HSE06 on r2SCAN geometries run on α-Ga2O3 (R-3c) with Mo on 3.12% of the Ga sites (1.3×10²¹ cm⁻³), periodic array of neutral dopants, at the undoped r2SCAN lattice, no spin-orbit coupling (remark: not checked against measurements) finished: total moment μ_tot per dopant = 3 μ_B, on-site magnetic moment of molybdenum = 2.52 μ_B, magnetic moment on the neighbours of Mo = 0.10 μ_B
TASK on r2SCAN geometries run on Zn2SnO4 (P4122) doped to 1.5×10²¹ cm⁻³ with Ta on the Zn sublattice (6.25% of sites), neutral dopant in a periodic supercell, site coordinated by 6 O, undoped r2SCAN lattice parameters, site symmetry 1, without SOC (remark: not checked against measurements; its carriers are neither clearly free nor bound) finished: total moment μ_tot per dopant = 0.98 μ_B, on-site magnetic moment of tantalum = 0.73 μ_B, magnetic moment on the neighbours of Ta = 0.00 μ_B